DFT results

GaS (space group R-3m), Pd substituting for S, 1 in 14; r²SCAN+D3(BJ); substitution energy 2.16 eV
SnSiGe$_2$ (space group R3m), substitutional Bi on the Sn site (site 2 of 2), 1 in 8; LAK (remark: doubtful: it includes the strain energy of another functional's geometry); substitution energy 1.08 eV
zinc-blende ZnS, substitutional Sc on the Zn site, 1 in 27; HSE06 hybrid DFT (remark: doubtful: it includes the strain energy of another functional's geometry); substitution energy -0.34 eV
Ga$_3$P$_2$As (space group P6$_3$mc), substitutional In on the Ga site (next to 1 As and 3 P), 1 in 24; DFT-LDA (remark: doubtful: it includes the strain energy of another functional's geometry); substitution energy 0.47 eV
β-iron disilicide, substitutional Ti on the Fe site (site 2 of 2), 1 in 8; GGA-PBEsol; substitution energy 2.34 eV
BeHg3Te4 (space group I-42m), Au substituting for Hg (site 2 of 2), 1 in 12; GGA-PBEsol; substitution energy 0.58 eV
WP$_4$ (space group C2/c), substitutional Te on the P site (next to 2 P and 2 W), 1 in 24; r2SCAN meta-GGA; substitution energy 2.40 eV
Ba2AgAu4Sb3 (space group C222), Pt substituting for Au (site 3 of 3), 1 in 12; WC (remark: doubtful: it includes the strain energy of another functional's geometry); substitution energy -0.52 eV
PdZn$_7$ (space group Fm-3m), substitutional Mg on the Zn site (next to 12 Zn), 1 in 28; AM05 (remark: doubtful: it includes the strain energy of another functional's geometry); substitution energy 0.11 eV
La$_3$YPt$_8$ (space group Cm), substitutional Ca on the La site (next to 4 La and 12 Pt), 1 in 9; r²SCAN+SOC (remark: doubtful: it includes the strain energy of another functional's geometry); substitution energy 0.26 eV
NbCuIn2 (space group P4/mmm), Ti substituting for Nb, 1 in 8; r2SCAN meta-GGA; substitution energy -0.54 eV
B11 TiAu (space group P4/nmm), Cd substituting for Au, 1 in 16; HSE06 hybrid DFT; substitution energy 0.69 eV